| compound | case | functional | remark | result |
|---|---|---|---|---|
| NH₂/NH-terminated β-Si₃N₄(0001) (6.0 NH₂ nm⁻², 6.0 NH nm⁻²) | band of the Mo-N stretch of N bonded to Mo and Si (mixed with the twist of NH2 bonded to two Si; Si-N stretch of N bonded to Mo and Si; one mode per cell) at the reacting site before the step N-MoF5* + NH3 → N-MoF4(NH2)* + HF (earlier: MoF6 binds at N-H and loses F as HF; one surface proton had also moved), 1.5 nm² per periodic cell | PBEsol | such values missed their lab check in r2SCAN+rVV10 | ν̃_harm 1070 cm^-1 |
| the reaction Mo(CH2CHCH2)Cp(CO)2* → MoCp(CO)2* + CH2CHCH2* on Mo(110) | - | rev-vdW-DF2 | this method missed its lab check; it probably has a faster way to split; only an estimate, as no saddle converged | forward activation barrier from the adsorbed reactant 0.14 eV; transition-state energy relative to the gas-phase reactant -5.04 eV |
| electron-attachment-induced OH loss from gas-phase Te(OH)₂ giving Te(OH)⁻ | - | CCSD(T)//ωB97X-D3(BJ) | not checked against measurements | reaction threshold energy from thermochemistry at 0 K 1.09 eV |
| hexagonal WC | - | rev-vdW-DF2 | - | nearest-neighbor C-C distance 2.843 angstrom; shortest carbon-tungsten distance 2.203 angstrom; nearest-neighbor W-W distance 2.843 angstrom |
| the aqueous cleavage of the Si-Ge bond of SiH2(GeH3)-GeH3 (a cluster model of SiGe) by HF with H3O⁺ | 3 further explicit waters, etchant at 1 mol/L, its parts already together, direct path with no adduct | B3LYP-D4/C-PCM | this method missed its lab check; ωB97M-V's barriers for Ge and SiGe are far above those from measured etch rates | Gibbs free energy at 25 °C of the upper point relative to the lower point (points taken from the ωB97M-V barrier) 144.5 kJ mol⁻¹ |
| polar orthorhombic (Pca21) HfO2 with Mg on 3.12% of the cation sites and compensating vacancies on 1.56% of the O sites | (001) film at 0% biaxial strain, one quasi-random Hf31MgO63 cell, lowest unconstrained path found for polarization reversal in 32 formula units | r2SCAN+rVV10 | not checked against measurements; the path passes a structure below both polar states | energy barrier for polarization reversal 33.5 meV per formula unit |
| an adlayer of CN on N-terminated ε-TaN(10-11) | 1.12 nm² cell | rev-vdW-DF2 | the surface itself rearranges; a forced packing, past saturation | surface work function at 12.5 adsorbates/nm² 8.64 eV; mean net charge per adsorbate from Bader analysis, coverage 12.5 per nm² -0.40 e |
| cyclopentadienyl adlayer on Al-terminated Al₃Ti(110) | slab cell with a surface area of 1.4 nm² | rev-vdW-DF2 | lies above a mixture of thinner and denser layers in rev-vdW-DF2 | surface work function at 5.0 adsorbates/nm² 4.03 eV; mean net charge per adsorbate from Bader analysis, coverage 5.0 per nm² -0.79 e |